Calculations on SnGeSi in #156 with revTPSS yield an electronic DOS in a window of about ±0.2 eV centered on the Fermi energy of 0.035 states/eV per atom.

With PBEsol+SOC, we obtain for Mg$_2$RuGa in #44 an electronic DOS in a window of about ±0.2 eV centered on the Fermi energy of 0.261 states/eV per atom and a ⟨v$_F$⟩ of 5.065 10⁵ m/s.

Calculations on Zn$_2$Cd$_4$SeTe$_5$ in #156 (ε$_{biax}$ = -1.5% in the (0001) plane) with CHGNet 0.3.0 (machine-learned potential) yield a cell volume per atom of 32.5 Å³ per atom.

With r2SCAN, we obtain for Rb$_2$TeBr$_3$Cl$_3$ in #8 a cell volume per atom of 33.4 Å³ per atom.